Crystal & Symmetry & Case & Method & Remark & Result \\
\hline
Al$_{5}$NAs$_{3}$Sb & Cm & - & HSE06 & - & theoretical band gap 0.00 eV \\
MgCN$_{2}$ & R$\bar{3}$m & - & PBEsol & - & volume 10.9 Å³ per atom \\
6R-TaSe$_{2}$ & R3m & at 3 GPa & LDA & - & density of states within about 0.2 eV of the Fermi level 0.530 states/eV per atom \\
ordered In$_{0.25}$Ga$_{0.75}$P$_{0.5}$Sb$_{0.5}$ & Cmm2 & +3% uniaxial deformation along [100] & B3PW91 & - & theoretical smallest direct gap 0.865 eV \\
TiTaFeCo & F-43m & - & r²SCAN & - & bulk modulus 185 GPa \\
Co$_{2}$Ru$_{3}$ & I4/mmm & +2.4% uniaxial deformation along [001] & LDA & - & volume 12.0 Å³ per atom \\
NbZnF$_{6}$ & Fm$\bar{3}$m & (001) in-plane biaxial strain of -1.5% & WC & doubtful: the average over energy may be far from the value at the Fermi level itself, and can even change the other way & density of states within about 0.2 eV of the Fermi level 1.819 states/eV per atom \\
V$_{2}$C & I4/mcm & at the lattice parameters of V$_{2}$B & rev-vdW-DF2 & - & density of states within about 0.2 eV of the Fermi level 0.568 states/eV per atom \\
Sb$_{2}$Al$_{2}$NAs$_{3}$ & P$\bar{4}$m2 & - & LAK & - & formation energy 0.12 eV per atom \\
V$_{2}$Sc & P6/mmm & (0001) in-plane biaxial strain of +2% & PBEsol & doubtful & energy relative to the unstrained cell 9.335 meV/atom \\
Sn$_{4}$Au$_{3}$ & C2/m & - & PET-OMAD-S (machine-learned potential) & - & volume 23.4 Å³ per atom \\
PdVN$_{2}$ & I$\bar{4}$2d & - & PET-OMat-S (machine-learned potential) & - & lowest optical phonon at the zone centre (negative if imaginary) 54.70 cm⁻¹ \\
Cd5ZnSSe5 & P3m1 & -2% biaxial strain in the (0001) plane & HSE06 & - & electron effective mass 0.13 electron masses \\
MgCd3S3Se & Pmmm & +1.5% biaxial strain in the (100) plane & PBEsol & - & volume 20.3 Å³ per atom \\
ZnAg2Mn2O6 & R-3 & - & HSE06 & - & theoretical band gap 2.54 eV \\
Al$_{2}$Cu$_{2}$PtRh & Fmm2 & - & HSE06 & - & volume 14.4 Å³ per atom \\